Computed values

According to PBE, Ta3MoC4 (space group Pm-3m) has a density of states within about 0.2 eV of the Fermi energy of 0.414 states/eV per atom, a G_Hill of 214.7 GPa, an aggregate Young's modulus Y (VRH) of 528.3 GPa, an elastic stiffness coefficient c11 of 725.2 GPa, an elastic stiffness coefficient c12 of 127.5 GPa and an elastic stiffness coefficient c44 of 171.6 GPa.